Calculated properties

Task: estimate the r2SCAN result for CaScPd2 in P4/mmm.
Answer: unsigned quadrupole coupling constant (QCC) of Sc 6.03 MHz, highest-frequency Sc NQR line 1.29 MHz, Vzz at the Pd nucleus -1.20 ×10²¹ V/m², EFG asymmetry parameter η at the Pd site 0.00, unsigned quadrupole coupling constant (QCC) of Pd 19.1 MHz and highest-frequency Pd NQR line 5.73 MHz

Task: estimate the r2SCAN result for FePd2Pt3 in Cmmm.
Answer: on-site magnetic moment m_Fe 3.51 μ_B

Q: What does r2SCAN give for Mg6Y5Ca in Immm?
A: The average QTAIM atomic volume of Ca is 16.8 Å^3, the average QTAIM atomic volume of Y is 24.6 Å^3 and the average QTAIM atomic volume of Mg is 33.2 Å^3.

Task: estimate the r2SCAN result for Ni5GaAl4 in P4/mmm.
Answer: average QTAIM atomic volume of Ni 16.5 Å^3, average QTAIM atomic volume of Ga 12.0 Å^3 and average QTAIM atomic volume of Al 5.8 Å^3

Task: estimate the r2SCAN result for CrNiPd3 in C2/c.
Answer: ħω_p 2.46 eV, square root of the mean-square Fermi velocity 1.80 ×10⁵ m/s, ρ0λ product 16.8 ×10⁻¹⁶ Ω m², smallest principal plasma frequency 1.94 eV, maximum plasma frequency 3.20 eV and resistivity–mean free path product along the best axis 10.9 ×10⁻¹⁶ Ω m²

Task: estimate the r2SCAN+rVV10 result for Bi2VSe4 in C2/m.
Answer: Curie temperature (Tc) 26 K, molecular-field ordering temperature 55 K, Curie–Weiss temperature 52 K, total magnon bandwidth W_mag 19 meV, spin-wave stiffness constant D 29 meV Å² and exchange stiffness A 0.19 pJ/m

Q: What does r2SCAN give for BeNa2GeO4 in P2_1/c?
A: The Ge 4s orbital occupancy per atom is 0.6, the germanium 4s band centre (filled states only, valence band top at zero) is -6.54 eV, the Ge 4p orbital occupancy per atom is 1.0, the germanium 4p band centre (filled states only, valence band top at zero) is -3.42 eV, the O 2p orbital occupancy per atom is 5.1 and the oxygen 2p band centre (filled states only, valence band top at zero) is -1.76 eV.

Task: estimate the r2SCAN result for Zn3Rh4Si in I4/mmm.
Answer: average QTAIM atomic volume of Rh 15.8 Å^3, average QTAIM atomic volume of Zn 10.2 Å^3 and average QTAIM atomic volume of Si 10.3 Å^3

Task: estimate the r2SCAN result for CuNd2KS4 in Cmcm.
Answer: me* 0.64 m_e

Q: What does r2SCAN+rVV10 give for AlInHgTe4 in I-4?
A: The me* is 0.18 m_e.

Q: What does r2SCAN give for HfPd8In2 in C2/m?
A: The DOS at EF with SOC is 0.44 per eV per atom.

Q: What does r2SCAN give for PtFeSc2C in P4/mmm?
A: The logarithmic volume derivative of the magnetic moment is 1.29 and the bulk modulus B is 138 GPa.